Computed values

[HSE06] F occupying the oxygen site in a-Ga₂O₃, O site, pre-defect bonds to Ga of 1.82/1.84/1.89 Å, E_F = E_C, vs. ½F₂ and ½O₂ (remark: a learned potential made the glass; not checked against measurements; one site in one model): formation energy (charge +1) = 0.70 eV